PET-OMat-S (machine-learned potential) gives AuNiSn [I4/mmm] an elastic stiffness coefficient c44 of 23.83 GPa, a Poisson's ratio νH in the Hill approximation of 0.378, a longitudinal wave velocity of the polycrystalline aggregate of 3.460 km s⁻¹, a transverse elastic wave velocity in the polycrystal of 1.534 km s⁻¹ and a Debye temperature from elastic wave velocities of 197.2 K.

MACE-MPA-0 (machine-learned potential) gives PtCu4 [R-3m] an elastic stiffness coefficient c44 of 49.82 GPa, a Poisson's ratio νH in the Hill approximation of 0.331, a longitudinal wave velocity of the polycrystalline aggregate of 4.541 km s⁻¹, a transverse elastic wave velocity in the polycrystal of 2.284 km s⁻¹ and a Debye temperature from elastic wave velocities of 324.4 K.

MACE-MPA-0 (machine-learned potential) predicts that NaLiTaNbO6 [R3] has an elastic stiffness coefficient c44 of 20.21 GPa, a frequency of the highest optical mode at Γ in the computed cell of 769.6 cm^-1, an enthalpy of mixing ΔH_mix from the R3 end members NaLiNb2O6 and NaLiTa2O6 of -2.263 meV atom⁻¹, a Poisson's ratio νH in the Hill approximation of 0.291, a longitudinal wave velocity of the polycrystalline aggregate of 4.812 km s⁻¹ and a transverse elastic wave velocity in the polycrystal of 2.612 km s⁻¹.

PET-MAD-S 1.6 (machine-learned potential) gives Ag2Al5 [R-3m] an elastic stiffness coefficient c44 of 28.36 GPa and a Poisson's ratio νH in the Hill approximation of 0.339.

PET-OMAD-S+D3(BJ) (machine-learned potential) gives CdMg4S5 [I-4m2] an elastic stiffness coefficient c44 of 24.38 GPa, a Poisson's ratio νH in the Hill approximation of 0.378, a longitudinal wave velocity of the polycrystalline aggregate of 5.452 km s⁻¹, a transverse elastic wave velocity in the polycrystal of 2.414 km s⁻¹ and a Debye temperature from elastic wave velocities of 288.3 K.

PET-OMAD-S (machine-learned potential) predicts that InMo3Te3 [P63/m] has an elastic stiffness coefficient c44 of 25.02 GPa, a Poisson's ratio νH in the Hill approximation of 0.241, a longitudinal wave velocity of the polycrystalline aggregate of 3.011 km s⁻¹, a transverse elastic wave velocity in the polycrystal of 1.760 km s⁻¹ and a Debye temperature from elastic wave velocities of 199.6 K.

r2SCAN+rVV10 predicts that hexagonal perovskite rubidium nickel chloride has an elastic stiffness coefficient c44 of 2.87 GPa, a highest spin magnetic moment among all atomic sites of 1.592 μ_B and a Poisson's ratio νH in the Hill approximation of 0.338. Experimentally, RbNiCl3 (P63/mmc) has an ordered moment of 1.5 μB (hexagonal, for Ni, 4.2 K).

PET-MAD-S 1.6 (machine-learned potential) gives InN4Sc2Y [I4/mmm] an elastic stiffness coefficient c44 of 127.2 GPa, a Poisson's ratio νH in the Hill approximation of 0.225, a longitudinal wave velocity of the polycrystalline aggregate of 7.731 km s⁻¹, a transverse elastic wave velocity in the polycrystal of 4.607 km s⁻¹ and a Debye temperature from elastic wave velocities of 652.8 K.

GGA-PBE predicts that lanthanum arsenate [I41/amd] has an elastic stiffness coefficient c44 of 39.27 GPa, a Poisson's ratio νH in the Hill approximation of 0.347, a longitudinal wave velocity of the polycrystalline aggregate of 5.509 km s⁻¹, a transverse elastic wave velocity in the polycrystal of 2.664 km s⁻¹ and a Debye temperature from elastic wave velocities of 358.4 K.

EAM (force field) predicts that Co2FePt3 [P4/mmm] has an elastic stiffness coefficient c44 of 94.51 GPa.

MACE-MPA-0 (machine-learned potential) gives Cd2O8Ti3 [R-3m] an elastic stiffness coefficient c44 of 30.13 GPa, a frequency of the highest optical mode at Γ in the computed cell of 672.0 cm^-1, a Poisson's ratio νH in the Hill approximation of 0.344, a longitudinal wave velocity of the polycrystalline aggregate of 6.427 km s⁻¹, a transverse elastic wave velocity in the polycrystal of 3.133 km s⁻¹ and a Debye temperature from elastic wave velocities of 442.6 K.

PET-OMat-S (machine-learned potential) gives N5Sc3Y2 [I4/mmm] an elastic stiffness coefficient c44 of 135.1 GPa.

PET-OMat-S (machine-learned potential) predicts that CdPb3S4 [R-3m] has an elastic stiffness coefficient c44 of 25.98 GPa, a Poisson's ratio νH in the Hill approximation of 0.341, a longitudinal wave velocity of the polycrystalline aggregate of 3.412 km s⁻¹, a transverse elastic wave velocity in the polycrystal of 1.678 km s⁻¹ and a Debye temperature from elastic wave velocities of 190.8 K.

MACE-MPA-0 (machine-learned potential) gives ferroelectric LiNbO3 [R3c] an elastic stiffness coefficient c44 of 32.89 GPa, a Poisson's ratio νH in the Hill approximation of 0.302, a longitudinal wave velocity of the polycrystalline aggregate of 5.877 km s⁻¹, a transverse elastic wave velocity in the polycrystal of 3.131 km s⁻¹ and a Debye temperature from elastic wave velocities of 465.7 K. In experiments on it, the C44 is 60 GPa (single crystal, constant field), the Poisson's ratio is 0.25, the longitudinal speed of sound is 6.672 km/s (trigonal, single crystal, 298 K, Hill average of single-crystal constants, adiabatic, ultrasonic pulse), the transverse speed of sound is 3600 m/s (single crystal, quasi-shear wave, about 5 deg from Z axis in Y-Z plane) and the Debye temperature is 569.2 K (293 K, from elastic constants, Hill average from single-crystal elastic constants, resonance).

PET-OMat-S (machine-learned potential) predicts that Hg2PdPt3Te6 [P-3m1] has an elastic stiffness coefficient c44 of 18.69 GPa, a frequency of the highest optical mode at Γ in the computed cell of 182.6 cm^-1, an enthalpy of mixing ΔH_mix from the P-3m1 end members Pt2HgTe3 and Pd2HgTe3 of -0.672 meV atom⁻¹, a Poisson's ratio νH in the Hill approximation of 0.334, a longitudinal wave velocity of the polycrystalline aggregate of 2.781 km s⁻¹ and a transverse elastic wave velocity in the polycrystal of 1.389 km s⁻¹.

PET-OMat-S (machine-learned potential) predicts that HfN3NbZr [I4mm] has an elastic stiffness coefficient c44 of 79.43 GPa, a Poisson's ratio νH in the Hill approximation of 0.295, a longitudinal wave velocity of the polycrystalline aggregate of 6.672 km s⁻¹, a transverse elastic wave velocity in the polycrystal of 3.600 km s⁻¹ and a Debye temperature from elastic wave velocities of 527.7 K.

PET-OMat-S (machine-learned potential) gives InAl2As2Sb [P3m1] an elastic stiffness coefficient c44 of 29.01 GPa, a Poisson's ratio νH in the Hill approximation of 0.265 and a hardness (Vickers, empirical estimate) of 4.399 GPa.

PET-OMat-S (machine-learned potential) gives AlCo2Pt [I4/mmm] an elastic stiffness coefficient c44 of 88.84 GPa, a Poisson's ratio νH in the Hill approximation of 0.345, a longitudinal wave velocity of the polycrystalline aggregate of 4.686 km s⁻¹, a transverse elastic wave velocity in the polycrystal of 2.277 km s⁻¹ and a Debye temperature from elastic wave velocities of 325.9 K.

PET-MAD-S 1.6 (machine-learned potential) predicts that CN2Zr3 [P-3m1] has an elastic stiffness coefficient c44 of 169.2 GPa.

PET-OMAD-S (machine-learned potential) predicts that CdAlGaTe4 [I-4] has an elastic stiffness coefficient c44 of 24.85 GPa, a frequency of the highest optical mode at Γ in the computed cell of 325.2 cm^-1, an enthalpy of mixing ΔH_mix from the I-4 end members CdAl2Te4 and CdGa2Te4 of 3.244 meV atom⁻¹, a Poisson's ratio νH in the Hill approximation of 0.253, a longitudinal wave velocity of the polycrystalline aggregate of 3.078 km s⁻¹ and a transverse elastic wave velocity in the polycrystal of 1.769 km s⁻¹.

GGA-PBEsol predicts that Ge3Si2Sn [P3m1] has an elastic stiffness coefficient c44 of 39.85 GPa.

GGA-PBE gives GaLiSSe [P3m1] an elastic stiffness coefficient c44 of 14.47 GPa, a Poisson's ratio νH in the Hill approximation of 0.305, a longitudinal wave velocity of the polycrystalline aggregate of 4.427 km s⁻¹, a transverse elastic wave velocity in the polycrystal of 2.345 km s⁻¹ and a Debye temperature from elastic wave velocities of 296.2 K.

PET-OMat-S+D3(BJ) (machine-learned potential) predicts that TiSn2S2Se4 [P3m1] has an elastic stiffness coefficient c44 of 10.86 GPa.

MACE-MPA-0 (machine-learned potential) gives AgRu3 [P4/mmm] an elastic stiffness coefficient c44 of 83.28 GPa, a Poisson's ratio νH in the Hill approximation of 0.288, a longitudinal wave velocity of the polycrystalline aggregate of 5.066 km s⁻¹, a transverse elastic wave velocity in the polycrystal of 2.765 km s⁻¹ and a Debye temperature from elastic wave velocities of 373.8 K.

SevenNet-l3i5+D3(BJ) (machine-learned potential) gives Li2NbO6Ta [R-3] an elastic stiffness coefficient c44 of 90.77 GPa, a Poisson's ratio νH in the Hill approximation of 0.257, a longitudinal wave velocity of the polycrystalline aggregate of 6.527 km s⁻¹, a transverse elastic wave velocity in the polycrystal of 3.734 km s⁻¹ and a Debye temperature from elastic wave velocities of 559.1 K.

PET-MAD-S 1.6 (machine-learned potential) gives C6Si5Sn [P3m1] an elastic stiffness coefficient c44 of 125.6 GPa.

SevenNet-l3i5 (machine-learned potential) gives Co2AlPb2 [P-3m1] an elastic stiffness coefficient c44 of 17.23 GPa.

MACE-MPA-0+D3(BJ) (machine-learned potential) gives InAlTe2 [P-6m2] an elastic stiffness coefficient c44 of 9.12 GPa, a frequency of the highest optical mode at Γ in the computed cell of 373.3 cm^-1 and a Poisson's ratio νH in the Hill approximation of 0.279.

PET-OMat-S (machine-learned potential) predicts that CdMg4Te8Zn3 [R3m] has an elastic stiffness coefficient c44 of 12.47 GPa, a frequency of the highest optical mode at Γ in the computed cell of 271.6 cm^-1 and an enthalpy of mixing ΔH_mix from the R3m end members MgCdTe2 and MgZnTe2 of 1.543 meV atom⁻¹.

MACE-MPA-0 (machine-learned potential) gives ZrSiC2 [P63mc] an elastic stiffness coefficient c44 of 23.22 GPa.

MACE-MPA-0 (machine-learned potential) predicts that C2Ge3Si5 [I-4m2] (remark: doubtful: it relaxed to a cell whose proportions differ from the given one's by over 8%) has an elastic stiffness coefficient c44 of 50.10 GPa.

r2SCAN+D3(BJ) predicts that AlAsInP [P3m1] has an elastic stiffness coefficient c44 of 30.62 GPa, a Poisson's ratio νH in the Hill approximation of 0.282, a longitudinal wave velocity of the polycrystalline aggregate of 5.361 km s⁻¹, a transverse elastic wave velocity in the polycrystal of 2.955 km s⁻¹ and a Debye temperature from elastic wave velocities of 340.3 K.